DFT results

* monoclinic Ca3Ge4Pt2Rh2 in C2/m, Si replacing Ge (Si_Ge) (3-fold site), 1 out of 12: HSE06 density of states within about 0.4 eV of the Fermi level 0.301 states/eV per atom